DFT results

| formula | theory | interfacial energy γ [J/m^2] |
|---|---|---|
| CdSe (0001) contacted by Er$_{3}$Si$_{5}$ | r2SCAN | -1.14 |
| BeTe (110) contacted by Mo$_{2}$C | r2SCAN | 2.19 |
| Ti5Ge3 on InGaAs2(001) | r2SCAN | 0.230 |
| Si (100) contacted by Au | r2SCAN | 0.428 |
| In$_{2}$AsP (110) contacted by Hf$_{3}$Si$_{2}$ | r2SCAN | 0.516 |
| TiAl on CdS(10-10) | r2SCAN | -0.00707 |
| ZnS (001) contacted by Mg | r2SCAN | -1.87 |
| CdSe (000$\bar{1}$) contacted by Mo | r2SCAN | 1.16 |
| GaAs (100) contacted by Au | r2SCAN | 0.573 |
| NiSi2 on SiGe(001) | r2SCAN | 0.904 |
| Au on GaP(110) | r2SCAN | 0.666 |
| InGaP$_{2}$ (110) contacted by Dy | r2SCAN | -4.87 |
| BP (001) contacted by Au | r2SCAN | 0.860 |
| Y on Si(110) | r2SCAN | -2.94 |
| InAs (100) contacted by Nb | r2SCAN | -0.104 |
| In$_{2}$AsP (110) contacted by NbSi$_{2}$ | r2SCAN | 1.43 |
| Pt on CdSe(0001) | r2SCAN | 0.801 |
| Pb on ZnSe(110) | r2SCAN | 0.301 |
| Ge (110) contacted by ZrN | r2SCAN | 1.38 |
| CdZnTe$_{2}$ (001) contacted by Ca | r2SCAN | -3.21 |
| InAs (100) contacted by Pt | r2SCAN | -0.119 |
| BeTe (110) contacted by Ta | r2SCAN | 0.611 |
| ZnS (110) contacted by V$_{3}$Si | r2SCAN | 0.623 |
| ZnS (110) contacted by Er$_{3}$Si$_{5}$ | r2SCAN | 0.0826 |